Calculated properties

RuF5* + Zn* → RuF4* + ZnF* on Ru(0001) / rev-vdW-DF2 (remark: the saddle is only one stage's, and another may be higher; DFT didn't follow the whole path) / Ru-F distance in the transition state (breaking bond) 2.42 Å / F-Zn distance in the transition state (forming bond) 2.21 Å / magnitude of the transition state's imaginary frequency (rigid slab) 97 cm-1 / net Bader charge on the adsorbate in the transition state -1.00 e / zero-point correction to the forward barrier -0.03 eV